Q: What does r2SCAN+rVV10 give for the band of the antisymmetric deformation of CH3 bonded to Si (6 modes per cell) at the reacting site before the step O-SiMe3* + WF6 → O-WF5* + SiMe3F (earlier: SiMe3(NMe2) binds at O-H and loses NMe2 as HNMe2) on α-cristobalite SiO2(101) with 4.9 single silanols per nm² (1.6 nm² cell) (remark: not checked against measurements)?
A: The per-cell infrared absorption intensity for light polarized normal to the surface is 9.9 km/mol.